We ran LAK on r2SCAN geometries on an O atom (bonded to 1 Ga and 3 Zn; 3.65 Å from the defect) at an O vacancy (charge 0; the missing O was bonded to 2 Ga and 2 Zn; nearest metals Ga at 1.2 Å, Zn at 1.8 Å, Zn at 1.9 Å, Ga at 2.6 Å and Ga at 2.9 Å) in low-density a-InGaZnO4 (ρ = 5.53 g/cm³) (remark: such values missed their lab check; a learned potential made the glass) and found that its oxygen-17 quadrupolar coupling C_Q is -1.23 MHz.
We ran r2SCAN with semicore states on an O atom (bonded to 4 In at 2.08 to 2.26 Å) in amorphous oxide with a metal composition of In:Ga:Zn = 2:1:1 (quenched structure 3, no defects) (remark: such values missed their lab check; a learned potential made the glass; the sign means little, as η is near 1) and found that its oxygen-17 quadrupolar coupling C_Q is 2.27 MHz.
When an O atom (bonded to 1 In and 3 Zn; 3.12 Å from the defect) at an O vacancy holding one H (charge -1; as H on metal; the missing O was bonded to 1 Ga and 3 Zn; nearest metals Zn at 1.4 Å, Zn at 1.4 Å, Zn at 1.6 Å, Zn at 3.4 Å and Zn at 3.4 Å) in amorphous oxide with a metal composition of In:Ga:Zn = 1:3:6 is calculated with r2SCAN (remark: such values missed their lab check; a learned potential made the glass; metals trap two of the electrons, and in HSE06 such forms are almost never as stable as charge +1), the oxygen-17 quadrupolar coupling C_Q is 2.28 MHz and the quadrupolar asymmetry is 0.42.